With rev-vdW-DF2, we obtain for Co(CO)(NO)* on Co(0001) (remark: a ligand is bound by another atom than usual) a shortest Co_ads–Co_surf distance of 2.41 Å, a d_min(C–Co), adsorbate C to surface Co of 1.89 Å, a d_min(N–Co), adsorbate N to surface Co of 1.83 Å, a maximum Co–O bond distance in the adsorbate of 1.95 Å, a length of the C–O bond in the adsorbed state of 1.26 Å and a length of the N–O bond in the adsorbed state of 1.32 Å.